First-principles data

r2SCAN meta-GGA predicts that Sc4Ni2Sn5 (P2/m) has a Sc 3d partial density of states at the Fermi level per eV per Sc atom of 0.64, a Ni 3d partial density of states at the Fermi level per eV per Ni atom of 0.39, a Sn 5s partial density of states at the Fermi level per eV per Sn atom of 0.048 and a Sn 5p partial density of states at the Fermi level per eV per Sn atom of 0.29.
r2SCAN meta-GGA predicts that TiV4Ir5 (Pmma) has a Ti 3d partial density of states at the Fermi level per eV per Ti atom of 0.30, a V 3d partial density of states at the Fermi level per eV per V atom of 0.80 and an Ir 5d partial density of states at the Fermi level per eV per Ir atom of 0.23.